DFT results

formula  system  method  remark  result
adsorbed PH3 on the hydroxylated (-111) surface of monoclinic ZrO2, with 4.5 bridging OH groups per nm²  coverage 0.75 per nm², intact  r2SCAN+rVV10  -  deformation energy of the surface 0.06 eV; deformation energy of the adsorbate 0.03 eV; interaction energy of the deformed adsorbate and surface -0.69 eV; nonlocal dispersion term of the adsorption energy -0.19 eV; zero-point energy change on adsorption 0.06 eV; highest harmonic wavenumber of the adsorbate 2453 cm-1
Si(OEt)4 adsorbed on Si(111), with one CH3 on each top Si atom  coverage 0.87 per nm², intact  r2SCAN+rVV10  not checked against measurements  adsorption energy (negative if bound) -0.60 eV
CH3CCH adsorbed on the N/Ti termination of TiN(100)  -  detailed balance with unit sticking on r2SCAN+rVV10//rev-vdW-DF2  the same calculation in rev-vdW-DF2 missed its lab check on binding energies  log10 of the desorption rate constant in s⁻¹ (200 °C) 9.7; log10 of the desorption rate constant in s⁻¹ (300 °C) 11.0; log10 of the desorption rate constant in s⁻¹ (400 °C) 11.9
tetragonal (P42/nmc) ZrO2 with Si on 6.25% of the cation sites  clamped to the polar phase's (001) plane at -1% biaxial strain, in its own lowest orientation, one quasi-random Zr30Si2O64 cell  r2SCAN+rVV10  the tetragonal cell is distorted, and is tetragonal only on average  mean Bader charge of Si 3.31 e; mean Bader charge of Zr 2.69 e; mean Bader charge of O -1.37 e
amorphous phase of In-Ga-Zn-O with 1:3:2 cation stoichiometry  In atom (bonded to 6 O at 2.08 to 2.28 Å), defect-free, quenched sample 3  DFT-r2SCAN  such values missed their lab check, which had only other elements; a learned potential made the glass; the sign means little, as η is near 1  quadrupole coupling C_Q of ¹¹⁵In -171 MHz; field-gradient asymmetry η 0.90
the reactant complex of the gas-phase ligand exchange WOF4 + AlH3 → WH(O)F3 + AlH2F  singlet  ωB97M-V//ωB97X-D3(BJ)  not checked against measurements  enthalpy at 298 K relative to the separated reactants -88.1 kJ/mol
solid Zn(hfac)2  molecular crystal, space group C2/c, 4 formula units per primitive cell, an ordered model of a disordered crystal  rev-vdW-DF2  -  density 2.182 g/cm³; lattice constant along the unique axis 7.447 Å; lowest optical phonon wavenumber at Γ 11 cm-1
amorphous SiO2 functionalized with Si-CH3 at 4.1 groups per nm²  etch step (*O)3Si(CH3) + H2O(g) → (*O)3Si(OH) + CH4(g) (H2O replacing CH3), at the Si that starts bonded to O at 1.62, O at 1.64, O at 1.67 and C at 1.85 Å, whose 1.85 Å bond breaks, 1.45 nm² cell  transition-state theory on rev-vdW-DF2//r2SCAN+rVV10  r2SCAN+rVV10 missed its lab check on barriers; may include the release of crowding strain; one patch of a glass that a learned potential made; one site of one small amorphous model  log10 of the rate of crossing the barrier in s⁻¹ (from the gas at 1 Torr, per free site, 25 °C) -25.4; log10 of the rate of crossing the barrier in s⁻¹ (from the gas at 1 Torr, per free site, 250 °C) -13.7; log10 of the rate of crossing the barrier in s⁻¹ (from the gas at 1 Torr, per free site, 600 °C) -7.3; log10 of the rate constant of crossing the barrier in s⁻¹ (from the adsorbed state, 25 °C) -20.8; log10 of the rate constant of crossing the barrier in s⁻¹ (from the adsorbed state, 250 °C) -7.3; log10 of the rate constant of crossing the barrier in s⁻¹ (from the adsorbed state, 600 °C) -0.1
glassy In2O3  In atom (bonded to 6 O; 3.33 Å from the defect) at interstitial H (charge +1; as a hydroxyl; nearest metals In at 2.4 Å, In at 2.4 Å, In at 2.8 Å, In at 2.9 Å and In at 3.3 Å)  LAK on r2SCAN geometries  such values missed their lab check, which had only other elements; a learned potential made the glass  quadrupole coupling C_Q of ¹¹⁵In 181 MHz
corundum (Al2O3)  As_Al, charge +1, spin 1/2, about C3 symmetry, nucleus: Al with 6 O at 1.83 to 2.02 Å, 2.73 Å from the atom with the most spin  r2SCAN on HSE06 geometries  this charge is never the stable one  quadrupole coupling eQVzz/h of ²⁷Al 4.52 MHz; net spin on the atom (in its Voronoi cell) -0.001 electrons
the gas-phase ion-pair formation e⁻ + TaH2F3 → TaH2F2⁺ + F⁻ + e⁻  -  r2SCAN-D4//ωB97X-D3(BJ)  not checked against measurements  thermochemical threshold energy at 0 K 10.64 eV
MoO(CH2CHCHCH2) on the (110) surface of molybdenum  -  optB88-vdW//rev-vdW-DF2  the same calculation in rev-vdW-DF2 missed its lab check; close to its periodic image, so may depend on the cell's size  formation energy (against Mo(s), CH4(g), H2O(g) and H2(g)) 1.14 eV
gallium ad-atom on a free-standing GaTe sheet one layer thick  -  DFT-HSE06  such sites, shapes and spins missed their lab check  net spin moment (charge +1) 0.0 μB; net spin moment (charge 0) 1 μB; net spin moment (charge -1) 0.0 μB
gas-phase dissociative electron attachment e⁻ + MePO3H2 → PO(OH)2⁻ + CH3  parent molecule: methylphosphonic acid  ωB97M-V//ωB97X-D3(BJ)  not checked against measurements  thermochemical threshold energy at 0 K 1.55 eV
decomposition of adsorbed Al(Me-amd)I to adsorbed AlI and adsorbed Me-amd on NiAl(110) terminated by both Al and Ni  Me-amd: N,N'-dimethylacetamidinate  rev-vdW-DF2  this method puts whole depositions too far uphill  reaction energy (each species adsorbed separately) 0.57 eV
wurtzite GaN alloyed with Y at 33.3% of the cation sites  (0001) film at -2% biaxial strain, one quasi-random Ga32Y16N48 cell  r2SCAN+rVV10  not checked against measurements  electromechanical coupling kt² 5.6 %